Simulation summary

With rigid-ion Morse (force field), we obtain for Ti₃ZrO₈ (space group Cm, no. 8) ((010)-plane biaxial strain: +3%) a V/N of 12.7 Å³/atom.